Simulation summary

Compound  Space group  Case  Functional  Remark  Result
Ga3AlP4  P-43m, #215  Mn_Al, an ordered alloy  r2SCAN  -  number of unpaired spins in charge state +1 3; number of unpaired spins in charge state 0 4; number of unpaired spins in charge state -1 5; on-site magnetic moment of Mn in the +1 charge state, integrated over the PAW sphere 3.39 μB; on-site magnetic moment of Mn in the 0 charge state, integrated over the PAW sphere 3.77 μB; on-site magnetic moment of Mn in the -1 charge state, integrated over the PAW sphere 4.15 μB
interstitial B at the Σ5 (310)[001] symmetric tilt grain boundary in fcc Cu  -  one B atom per 0.20 nm² of boundary, pulled along its normal at 0 K with the lateral lattice held, 40-site bicrystal 3.6 Å across at its narrowest with boundaries 12 Å apart, strain counted from the clean bicrystal's length  r2SCAN  not fully relaxed  largest inscribed sphere radius at 27% strain, with atoms treated as points 2.9 angstrom; maximum sideways shift between adjacent atoms at a strain of 27% 2.1 angstrom
wurtzite GaN (0001) slab model (space group P63mc, 6 cation layers, no substrate)  -  2×2 cell, with 3 × (OH⁻ added on the positive face and H⁺ added on the negative face) per 35 Å² cell  LDA on r2SCAN+rVV10 geometries  not checked against measurements  surface energy per unit area (mean of both faces, relative to the crystal and free H2O at 0 K) 0.16 J/m2; formation energy from bulk wurtzite (P63mc) and free H2O molecules at 0 K 29.4 meV per cation
hydroxylated m-HfO2(-111) surface with terminal OH, bridging OH and H2O coverages of 2.3, 2.3 and 2.3 nm⁻²  -  surface O atom (bonded to 2 H and Hf; donating an H bond to O; 0.3 Å above the adsorbate-free surface's top heavy atom; one of 2 alike) beside intact adsorbed hexafluoroacetylacetone (enol), coverage 0.76 per nm²  r2SCAN on r2SCAN+rVV10 geometries  at best metastable, as a reacted form is lower; a bond of the surface opens  ground-state partial charge on O from Bader analysis -1.32 e; Bader charge on O in the core-hole state, including the charge of the hole -0.88 e
solid Cu4(C6H6F9O3P)4(O2CCF3)4 (C6H6F9O3P has SMILES FC(F)(F)COP(OCC(F)(F)F)OCC(F)(F)F)  -  molecular crystal, space group C2/c, 2 formula units per primitive cell, an ordered model of a disordered crystal  rev-vdW-DF2  -  ρ 2.050 g/cm³; length of the crystallographic unique axis 10.304 angstrom
WC  P-6m2, #187  WC-type structure, in uniaxial strain normal to (0001), lateral lattice held  r2SCAN  past the first instability in r2SCAN  E_strain at tensile strain ε = 33% 1799.6 meV/atom
Ni(111) with one atom added on the surface  -  reaction NiCl2* + CO(g) → NiCl2(CO)* at the added Ni atom (originally bonded to 3 Ni), 1.30 nm² cell  rev-vdW-DF2//r2SCAN+rVV10  not checked against measurements; a state may be metastable  ligand-uptake reaction energy -1.58 eV
short-circuited TiC(001)/PbZr0.5Ti0.5O3(001)/TiC(001) heterostructure with PbZr0.5Ti0.5O3 in the tetragonal P4mm phase  -  17 cation planes thick, ending in PbO, ordered alloy, rock-salt TiC strained to fit the film, abrupt single-domain model, planes counted from the interface that the polarization points away from  r2SCAN+rVV10  not checked against measurements; the electrode is strained by up to 7.7%  out-of-plane polar cation–anion displacement in cation layer 13 0.41 angstrom; out-of-plane polar cation–anion displacement in cation layer 14 0.31 angstrom; out-of-plane polar cation–anion displacement in cation layer 15 0.39 angstrom; out-of-plane polar cation–anion displacement in cation layer 16 0.32 angstrom; out-of-plane polar cation–anion displacement in cation layer 17 0.27 angstrom
hydroxylated bixbyite In2O3(111) surface with 3.4 bridging OH groups per nm²  -  surface O atom (bonded to 2 In, and to Hf of the adsorbate; 0.8 Å below the adsorbate-free surface's top heavy atom) beside reacted HfCl4 (split into Cl3Hf (on In and O) and Cl (on In)), coverage 0.56 per nm²  r2SCAN on r2SCAN+rVV10 geometries  other products may be lower  ground-state partial charge on O from Bader analysis -1.29 e; Bader charge on O in the core-hole state, including the charge of the hole -0.81 e
rutile GeO2  P42/mnm, #136  (Sb_Ge–F_O) defect complex, charge 0, atom: Sb with 5 O at 2.02 to 2.16 Å and 1 F at 2.35 Å, part of the defect  r2SCAN  -  ground-state q_Bader(Sb) 2.23 e
H interstitial in amorphous In-Ga-O (In:Ga = 1:2)  -  180-atom sample no. 4  HSE06 + transition-state theory with r2SCAN prefactors  a learned potential made the glass; the activation energy is too high, to judge by measurements  log10 of the diffusion pre-exponential factor D_0 in cm²/s, charge state +1, 100 to 400 °C -1.4
bare (10-10)-oriented AlN surface  -  ordered monolayer of the carboxylic acid C13H23F3O2 (R-COOH → RCOO* + H*, R = 12,12,12-trifluorododecyl, H* on a surface anion)  BEEF-vdW on rev-vdW-DF2 geometries  not checked against measurements; a small difference, which magnifies errors  ΔE per added molecule (2.59 → 3.24 molecules/nm², ΔE < 0 favorable) -5.5 eV; ΔE per added molecule (3.24 → 4.32 molecules/nm², ΔE < 0 favorable) -2.6 eV
amorphous InGaZnO4 with 6.9 OH/nm²  -  band of the bend of OH bonded to Ga (mixed with the rock of CH3 bonded to Si; one mode per cell) at the reacting site after the step O-H* + SiMe3(NMe2) → O-SiMe3* + HNMe2, 1.2 nm² cell  rev-vdW-DF2  such values missed their lab check in r2SCAN+rVV10; one small patch, and a learned potential made the glass; the product may have lower forms  harmonic vibrational frequency 831 cm^-1
beta-Ga2O3  -  (Li_Ga–Al_Ga) defect complex, charge +1, spin 3/2, on the Ga site with 4 O at a mean 1.84 Å and the Ga site with 6 O at a mean 2.00 Å, about C1 symmetry, nucleus: Li with 4 O at 1.82 to 1.94 Å, part of the defect, 1.94 Å from the atom with the most spin  HSE06  the ground state is unsure  smallest-magnitude principal value of the ⁷Li hyperfine tensor -2.46 MHz; ⁷Li A-tensor eigenvalue with the second-largest absolute value -2.81 MHz; largest-magnitude principal value of the ⁷Li hyperfine tensor -4.48 MHz
polar orthorhombic ZrO2 (space group 29) with cation-site La at 6.25% and compensating O vacancies on 1.56% of the O sublattice  -  (001) film at -1% biaxial strain, one quasi-random Zr30La2O63 cell, uniform polarization reversal with oxygen crossing the cation planes, through Pbcm  HSE06 on r2SCAN+rVV10 geometries  not checked against measurements  energy barrier for polarization reversal 148.3 meV per formula unit
the reaction Ni(CH2CHCH2)(Cp)* → Ni(cyclo[CCHCHCHCH])(CH2CHCH2)* + H* on Ni-terminated δ-Ni2Si(100) (axes b < a < c) precovered with 4.8 I per nm²  -  1.05 nm² cell  rev-vdW-DF2  the layer rearranges into a higher form than its reference, and a lower one may exist  r(C···H) of the scissile bond in the transition structure 1.60 angstrom; imaginary frequency of the transition state (magnitude, rigid slab) 880 cm^-1; total net Bader charge of the adsorbed species in the TS geometry -0.77 e; zero-point energy correction to the forward activation energy -0.21 eV
F-43m InSb containing 9.0×10²⁰ cm⁻³ of Ge_Sb defects (6.25% of Sb sites)  -  periodic array of neutral dopants, at the undoped r2SCAN+rVV10 lattice, no spin-orbit coupling  HSE06 on r2SCAN geometries  not checked against measurements  valence-band shift ΔE_v relative to the undoped crystal, aligned at the host cores 0.115 eV; remaining spectral weight at the top of the valence band 99 %; fraction of the valence band edge state on germanium 4.5 %; doping-induced conduction band edge shift (aligned at the host cores) 0.026 eV; spectral weight retained by the conduction band edge 100 %; projection of the CBM state onto Ge 3.3 %
gaseous Ru(vtms)(CO)4  -  name: tetracarbonyl(vinyltrimethylsilane)ruthenium  G0W0@ωB97X-D3(BJ)//ωB97X-D3(BJ)  not checked against measurements  binding energy of occupied level 13, counted from the highest, with levels of like energy grouped 15.0 eV; binding energy of occupied level 14, counted from the highest, with levels of like energy grouped 15.4 eV; binding energy of occupied level 15, counted from the highest, with levels of like energy grouped 15.7 eV; binding energy of occupied level 16, counted from the highest, with levels of like energy grouped 15.7 eV; binding energy of occupied level 17, counted from the highest, with levels of like energy grouped 16.0 eV; binding energy of occupied level 18, counted from the highest, with levels of like energy grouped 16.4 eV
decomposition of Al(CH3O)(CH3)* to Al(CH3)* + CH3O* on D0₂₃-structured (I4/mmm) ZrAl3(110) with Al termination  -  -  harmonic transition-state theory on r2SCAN+rVV10//rev-vdW-DF2  the same calculation in rev-vdW-DF2 missed its lab check on barriers  log10 of the forward rate constant in s⁻¹ at 200 °C 5.7; log10 of the forward rate constant in s⁻¹ at 300 °C 6.8; log10 of the forward rate constant in s⁻¹ at 400 °C 7.6; lg(k_rev/s⁻¹) at 300 °C, site-normalised, unit coverages 7.3
the reaction HCOOH* → HCO* + OH* on Ru(10-15) precovered with 1.2 dmbd per nm²  -  1.69 nm² cell, dmbd: 2,3-dimethylbutadiene  optB88-vdW//rev-vdW-DF2  the same calculation in rev-vdW-DF2 missed its lab check on clean surfaces' barriers; an adsorbed state may be short-lived  transition-state energy relative to the adsorbed reactant 0.35 eV
the gas-phase protolysis Ti(N(CH3)2)2Cl2 + HI → Ti(N(CH3)2)2ClI + HCl  -  -  transition-state theory with Eckart tunneling on ωB97M-V//ωB97X-D3(BJ)  this method missed its lab check on rates  log₁₀ of the rate coefficient in cm³ molecule⁻¹ s⁻¹ at 100 °C in the high-pressure limit -21.0; log₁₀ of the rate coefficient in cm³ molecule⁻¹ s⁻¹ at 200 °C in the high-pressure limit -19.5; log₁₀ of the rate coefficient in cm³ molecule⁻¹ s⁻¹ at 300 °C in the high-pressure limit -18.5; log₁₀ of the rate coefficient in cm³ molecule⁻¹ s⁻¹ at 400 °C in the high-pressure limit -17.8
CH3I* → CH3* + I*, Al/Cu-terminated η2-CuAl(001), axes b < c < a  -  -  rev-vdW-DF2  not checked against measurements  reaction energy relative to isolated adsorbed species, without coadsorbate interactions -1.97 eV
monoclinic ZrO2  P21/c  Sr on Zr's site, net spin 2 μB at charge +2 and 1 μB at charge +1, in a metastable form at charge +1  DD-r2SCAN  the same atoms are lower as another defect; the host itself traps this carrier about as well  (2+/+) double donor level above the valence band 0.80 eV; (2+/+) double donor level below the conduction band 5.21 eV
reaction Sc(MeCp)3* → Sc(MeCp)2* + (MeCp)* on Al/Sc-terminated Al3Sc(111) precovered with 2.5 CH3CH(CH2)CH3 per nm²  -  2.03 nm² cell  harmonic transition-state theory on RPBE//rev-vdW-DF2  the barrier may be too high, as the path starts above the reactants' lowest state; only an estimate, as no saddle converged; may be too fast, as any rise to the separated fragments isn't counted; the reactant is unbound in this method, so this means little  log10 of the forward rate constant in s⁻¹ at 200 °C -10.8; log10 of the forward rate constant in s⁻¹ at 300 °C -6.7; log10 of the forward rate constant in s⁻¹ at 400 °C -3.9